Compound & Space group & System & Theory & Remark & Result \\
\hline
bare (0001) β-Si3N4 & - & C atom (in CH3; bonded to 3 H, and to Si of the surface; one of 3 alike) of reacted GaMe3 (split into Ga (on N) and 3 × CH3 (on Si)), surface coverage 0.67 nm⁻² & PBEsol ΔSCF on r2SCAN+rVV10 geometries & not checked against measurements; the surface is metastable, as it has a lower form; other products may be lower & core-level C 1s binding-energy shift (relative to C bonded to 3 H and Ga in gaseous GaMe3) -0.18 eV \\
α-quartz SiO2 & P3221 & N on O's site next to interstitial H, charge +1, C1 symmetry, atom: the defect's N, with 1 H and 2 Si as neighbours & r2SCAN & - & single-atom (Einstein) wavenumber (stiffest axis, with all other atoms held) 974 cm-1; single-atom (Einstein) wavenumber (middle axis, with all other atoms held) 821 cm-1; single-atom (Einstein) wavenumber (softest axis, with all other atoms held) 420 cm-1 \\
a shorted capacitor of tetragonal (P4mm) KNbO3 (001) between Ag(001) electrodes & - & 16 cation planes thick, ending in NbO2 below and KO above, fcc Ag strained to fit the film, abrupt single-domain model, polarized toward the top interface, reached by spontaneous reversal from the opposite polarity & LDA on r2SCAN+rVV10 geometries & the same calculation in HSE06 missed its lab check; sensitive to the k-mesh; carriers spilled into the film in r2SCAN+rVV10, so barriers and fields reflect a pinned band edge, not the interface & electron barrier (interface that the polarization points away from) -0.60 eV; electron barrier (interface that the polarization points toward) 0.49 eV; hole barrier (interface that the polarization points away from) 2.13 eV; hole barrier (interface that the polarization points toward) 1.05 eV \\
OH adsorbed on Mo(110) & - & - & optB88-vdW//rev-vdW-DF2 & the same calculation in rev-vdW-DF2 missed its lab check & formation energy (against H2O(g) and H2(g)) -1.47 eV \\
alpha-AlF3 & R-3c & Be on Al's site & r2SCAN & - & unpaired electrons (charge 0) 1; unpaired electrons (charge -1) 0.0 \\
neutral Al atom interacting with a neutral As atom in vacuum & - & b = 0 trajectory on the lowest electronic state found, as a function of relative translational energy & scalar-relativistic r2SCAN & not checked against measurements & distance of closest approach (at 1 eV) 1.750 Å; distance of closest approach (at 3 eV) 1.648 Å; distance of closest approach (at 10 eV) 1.452 Å; distance of closest approach (at 30 eV) 1.203 Å; distance of closest approach (at 100 eV) 0.913 Å; distance of closest approach (at 300 eV) 0.692 Å \\
fcc Al(111) / Si-terminated fluorite NiSi2(111) junction & - & listed bottom to top, common cell with 13:7 surface unit cells, peak strain 0.5%, successive crystals' close-packed directions rotated 5° & PBEsol + Landauer transport & the same calculation in r2SCAN missed its lab check on sharp joins of pure metals; an idealized interface & specific resistance 1.49 fΩ m²; mean electron reflection probability (incident from the lower Al) 74.7 %; mean electron reflection probability (incident from the upper NiSi2) 37.8 %; Landauer conductance per area 0.3768 ×10¹⁵ S/m² \\
acac adsorbed on Al-terminated RuAl(100) & - & acac: acetylacetonate & rev-vdW-DF2 & this method missed its lab check & formation energy (against CH4(g), H2O(g) and H2(g)) 2.84 eV \\
O vacancy near the amorphous HfO2/amorphous InGa3Zn2O8 interface & - & interface 1, depth 0.2 Å into a-HfO2, CN(Hf) = 2, CN(In) = 1 & HSE06 & one site in one model & net spin moment (charge state +2) 0.00 μB; shortest distance across the vacancy, Hf-In (charge state +2) 3.37 Å \\
Ru(0001) (clean surface) & - & C atom (in C5H7O2; bonded to O and 2 C, and to Ru of the surface) of the adsorbed product of the step Cu(acac)2 → Cu(acac)* + acac*, surface coverage 0.99 nm⁻² & RPBE ΔSCF on r2SCAN+rVV10 geometries & its lab check passed, but had no case like this; the product may have lower forms & core-level C 1s binding energy (from the Fermi level, calibrated to one measured line) 285.88 eV \\
Mo-doped polar orthorhombic (Pca2_1) HfO2 with Mo on 6.25% of the cation sites and compensating vacancies on 3.12% of the cation sites & - & stress-free cell, one SQS of composition Hf29Mo2O64, uniform +P to -P reversal, polar ↔ spacer layers & r2SCAN+rVV10 & this method missed its lab check; another path to the same state is lower; real films switch at far lower fields & intrinsic coercive field from the path's steepest slope (forward) 13.2 MV/cm; intrinsic coercive field from the path's steepest slope (backward) 12.4 MV/cm \\
Ca-doped antipolar orthorhombic Pbca HfO2 with 3.12% Ca on the cation sites and 1.56% charge-compensating O vacancies on the O sites & - & coherent with the (111) plane of the polar phase at +1% biaxial strain, in its own most stable orientation, one SQS supercell (Hf31CaO63) & r2SCAN+rVV10 & - & volume per cation site 33.60 Å³; mean in-plane stress (positive if tensile) 4.9 GPa \\
the aqueous cleavage of the Zr-N bond of Zr(OH)3-NHZr(OH)3 (a cluster model of the oxidised surface of a nitride of Zr) by HF & - & 3 further explicit waters, etchant at 1 mol/L, a path on which the metal first binds the new group & ωB97M-V/C-PCM//B3LYP-D4 & this method missed its lab check; includes the metal's uptake of water; the metal may hold too few waters; forms with a further bridge, which can be much lower, were left out & Gibbs energy of the reactant complex relative to the separated reactants (25 °C) -184.1 kJ/mol; Gibbs energy of the first transition state relative to the separated reactants (Zr-F forms, 25 °C) -166.5 kJ/mol; Gibbs energy of the intermediate relative to the separated reactants (with the bond whole and a new group other than water on the metal, 25 °C) -224.9 kJ/mol; Gibbs energy of the product complex relative to the separated reactants (25 °C) -285.2 kJ/mol \\
reconstructed fluorinated rutile TiO2(110) surface with terminal and bridging F, after adsorption of 7.0 HF/nm² & - & reaction HF(g) → HF(surface, split or whole), 1.15 nm² supercell & RPBE//r2SCAN+rVV10 & not checked against measurements; a rebuilt layer, which a real surface needn't reach; sensitive to the slab's thickness & mean reaction energy (from zero up to this coverage) -0.60 eV; mean reaction energy (from 5.2 per nm² up to this coverage) -0.54 eV \\
unmodified copper (111) & - & ordered monolayer of the phosphonic acid C18H39O3P (R-PO(OH)2 → RPO3H* + ½ H2, R = octadecyl), areal density 5.21 nm⁻², 2-molecule supercell & optB88-vdW on rev-vdW-DF2 geometries & not checked against measurements & reaction energy per molecule (from the uncoated surface and the gas, negative if favourable) -3.54 eV \\
h-BN-like GaN with 16.7% Lu substitution on the cation sublattice, layers constrained to be planar & - & pinned to the wurtzite polymorph's (0001) surface mesh, biaxial in-plane strain of +1%, cation disorder from a single Ga40Lu8N48 SQS & r2SCAN+rVV10 & - & mean Bader charge of Ga 1.68 e; mean Bader charge of Lu 1.95 e; mean Bader charge of N -1.72 e \\
amorphous indium gallium zinc oxide with an atomic ratio of In:Ga:Zn = 3:1:2 & - & In atom (neighbours O at 2.07, 2.10, 2.14 and 2.22 Å; nearest metal Zn at 3.23 Å; 2.11 Å from the defect) at an O vacancy (charge +1; the missing O was bonded to 2 In and 1 Ga; nearest metals Ga at 1.7 Å, In at 2.1 Å, In at 2.4 Å, Ga at 3.4 Å and Zn at 3.5 Å) & HSE06 on r2SCAN geometries & a learned potential made the glass; this form is never the stable one in HSE06 & net s spin on the atom (in its PAW sphere) 0.033 electrons; net p spin on the atom (in its PAW sphere) 0.021 electrons; net d spin on the atom (in its PAW sphere) 0.006 electrons \\
two-step thermal ALD of PtSi on the Si termination of PtSi(011) (axis convention b < a < c) with the Pt(CH2CHCH2)2 half-cycle followed by the Si3H8 half-cycle & - & doses: 10 Pa for 2 s then 100 Pa for 10 s, with 5 s purges & a mean-field microkinetic model on rev-vdW-DF2 (worse than guessing on published processes) & this model missed its lab check; growth from the precursor alone may be false; the model has no sink for the precursor's carbon, so any that stays limits growth; saturation is unsure, as dense layers rebuild the surface; rests on which adsorbates are assumed to crowd each other; the precursor may go on decomposing, so the real window may end far lower; the film may be impure & lowest temperature of the ALD window (scanned from 50 to 400 °C) 75 °C \\
neutral Ga atom interacting with a neutral In atom in vacuum & - & most stable electronic state found within the spin-unrestricted approach & scalar-relativistic r2SCAN & - & expectation value of S² (2.2 Å apart) 2.01; expectation value of S² (2.4 Å apart) 2.01 \\
In on Se's site in free-standing monolayer InSe & - & - & r2SCAN+rVV10 & such values missed their lab check & transition level above valence band (0/-1) 1.66 eV; transition level below conduction band (0/-1) 0.41 eV; transition level relative to the vacuum level (0/-1) -4.61 eV \\
vacant O site at the 180° domain wall lying in the (010) plane of the polar o-phase (Pca2₁) of Hf0.5Zr0.5O2 & - & tetragonal pattern: kept, polar layers: in register, cation order: alternating planes along c, defect charge: 0, position in nonpolar parent cell: (0.25, 0.25, 0.25), O site coordination: 4, wall area per defect: 53 Å² & r2SCAN on r2SCAN+rVV10 geometries & not checked against measurements & binding energy to the wall (positive if they attract) -0.002 eV; size of its energy difference between the two domains 0.025 eV \\
3C-SiC:Al (F-43m, [Al] = 3.0×10²¹ cm⁻³, 6.25% of Si sites) & - & periodically repeated neutral dopants, lattice constants fixed at the undoped r2SCAN values, no SOC & TASK on r2SCAN geometries & the same calculation in HSE06 missed its lab check & optical effective mass of the holes 0.746 m_e; unscreened plasma energy 2.36 eV \\
isolated slab of 4 cation layers cleaved from bulk rutile GeO2 (P42/mnm) along the (110) plane & - & ε_∥ = -2% (biaxial), no surface passivation & r2SCAN+rVV10 & not checked against measurements; the k-mesh can miss a band edge & ionisation energy (mean of both faces) 8.38 eV; electron affinity (mean of both faces) 5.80 eV; theoretical band gap (counting any surface states) 2.6 eV \\
alpha-Ge & - & N_Ge defect, at the measured lattice, charge 0, spin 1/2, about C3v symmetry, nucleus: Ge with 4 Ge at 2.45 to 2.46 Å, 8.26 Å from the atom with the most spin, mean of 6 alike & DD-PBE0 on HSE06 geometries & probably depends on the cell's size; sensitive to the k-mesh; rough, as it's sensitive to the k-mesh; the isotropic part lacks core polarization & isotropic ⁷³Ge hyperfine coupling a -9.11 MHz; axial ⁷³Ge hyperfine coupling b (A∥ = a + 2b) -0.20 MHz \\